Calculated properties

Calculations on formation of the F⁺ fragment ion from gaseous InF₃⁺ by neutral loss of InF₂ with ωB97M-V//ωB97X-D3(BJ) (remark: not checked against measurements) yield a fragmentation energy at 0 K of 8.85 eV. Calculations on oxygen interstitial defect in amorphous In-Ga-Zn oxide of metal composition In:Ga:Zn = 1:3:6 (mean over sites, Fermi level at the conduction band minimum, against ½O₂) with HISS (remark: a learned potential made the glass; not checked against measurements, and a related check on crystals missed) yield an energy required to form the defect in charge state 0 of 0.87 eV and an energy required to form the defect in charge state -2 of -2.26 eV. Calculations on a C_Mo center in rhombohedral molybdenum disulfide with DD-RSH-CAM yield a ZPL for capture of a valence-band hole (initial charge state -2) of 0.96 eV, an E_rel (h⁺ capture at q = -2) of 0.07 eV, a photoluminescence peak energy for radiative recombination of a valence-band hole with the defect in charge state -2 of 0.90 eV and a full width at half maximum of the emission band at 300 K for hole capture at charge -2 of 0.14 eV. With r2SCAN+rVV10, we obtain for the reaction Hf(NMe2)4 → C8H23HfN4* + H* (by C-H scission; Hf(NMe2)4 = tetrakis(dimethylamido)hafnium) at a full inhibitor layer of pyridine (bound by pyridine → C5H4N* + ½ H2; 4.7 per nm²) on bare Cu(111) (1.48 nm² cell) (remark: the inhibitors move aside, over an unknown barrier) a r‡(C–H) for the reacting atoms of 1.92 Å, a r‡(H–Cu) for the reacting atoms of 1.73 Å and a r‡(C–Cu) for the reacting atoms of 3.40 Å. Calculations on CH₃N(CH₂)NH₂ on Ir(111) with RPBE//rev-vdW-DF2 (remark: the same calculation in rev-vdW-DF2 missed its lab check) yield an E_f [CH₄(g)/NH₃(g)/H₂(g) reference] of 3.53 eV. With r2SCAN-D4//rev-vdW-DF2, we obtain for solid Al(C11H20N2)(Me)3 (C11H20N2 has SMILES CC(C)(C)n1[c-][n+](C(C)(C)C)cc1) (molecular solid crystallizing in P21/c, primitive cell containing 4 formula units) (remark: the same calculation in rev-vdW-DF2 missed its lab check on differences between like compounds) an energy of sublimation in the static-lattice approximation of 111.6 kJ mol⁻¹, a ΔH_sub(298 K) estimated as ΔE_static − 2RT of 106.7 kJ mol⁻¹ and a static sublimation energy (D4 dispersion term only) of 66.8 kJ mol⁻¹. With RPBE//rev-vdW-DF2, we obtain for the dissociation of adsorbed SiI₃N(CH₃)₂ to adsorbed N(CH₃)₂ and SiI₃ on Si-terminated TiSi(210) (lattice constants b < c < a) (remark: not checked against measurements; an adsorbate has partly split) a reaction energy for separately adsorbed reactants and products of -0.68 eV. Calculations on initially bare rutile TiO2(110), after adsorbing 1.7 HF per nm² (1.15 nm² cell) with HSE06//r2SCAN+rVV10 (remark: a rebuilt layer, which a real surface needn't reach; sensitive to the slab's thickness) yield a vacuum level shift relative to the unmodified surface, referenced to the electrostatic potential deep in the slab of 0.03 eV. With r²SCAN, we obtain for a Ga atom (neighbours O at 1.83, 1.85, 1.86 and 1.88 Å; nearest metal Zn at 2.83 Å; 2.54 Å from the defect) at interstitial H (charge 0; as H on metal; nearest metals Zn at 1.8 Å, Ga at 2.5 Å, Ga at 2.6 Å, Ga at 2.8 Å and Zn at 2.9 Å) in amorphous-phase InGaZnO₄ (remark: a learned potential made the glass; the structure isn't a minimum in HSE06; this method's Ga and In couplings were 30 to 70% too small in two measured radicals; the isotropic part lacks core polarization; this form is never the stable one in HSE06) a ⁶⁹Ga isotropic hyperfine coupling constant of -34.4 MHz, a ⁶⁹Ga hyperfine tensor principal component with the smallest absolute value of -33.7 MHz, a ⁶⁹Ga hyperfine tensor eigenvalue of second-largest magnitude of -34.1 MHz and a ⁶⁹Ga hyperfine coupling A_zz (largest-magnitude principal value) of -35.5 MHz. Calculations on wurtzite-type GaN with indium substituted on 8.33% of the cation sites (0 GPa, one Ga₄₄In₄N₄₈ quasirandom supercell, spatially uniform +P to −P switching through P6_3/mmc) with r²SCAN (remark: not checked against measurements) yield a ferroelectric switching barrier of 477.8 meV per formula unit, an end-point energy difference of the switching path (final minus initial) at fixed dopant arrangement of 0.0 meV per formula unit and a ½ΔP on switching, c-axis component of 130.7 μC/cm2. With HSE06 on r2SCAN geometries, we obtain for an O atom (bonded to 1 In and 3 Zn; 2.84 Å from the defect) at interstitial H (charge -1; as a hydroxyl; nearest metals In at 2.6 Å, In at 2.6 Å, Zn at 2.7 Å, Zn at 2.8 Å and Zn at 3.0 Å) in amorphous multicomponent oxide with In, Ga and Zn cations in a mole ratio of 2:1:2 (remark: such values missed their lab check; a learned potential made the glass; it may ionize in a larger cell; metals trap two of the electrons, and in HSE06 such forms are almost never as stable as charge +1; includes a lasting rearrangement of the glass) a NQCC C_Q for ¹⁷O of -3.27 MHz. With harmonic transition-state theory on optB88-vdW//rev-vdW-DF2, we obtain for the reaction Al(CH3)2(Cp)* → Al(CH3)2* + (Cp)* on Al/Ni-terminated NiAl(110) (remark: the same calculation in rev-vdW-DF2 missed its lab check on barriers; no saddle was found on the path) a log10 of the reverse rate coefficient in s⁻¹ per surface site at 300 °C, for unit coverages of the reacting species of 10.0 and a log10 of the reactive sticking coefficient at 300 °C of 0.0.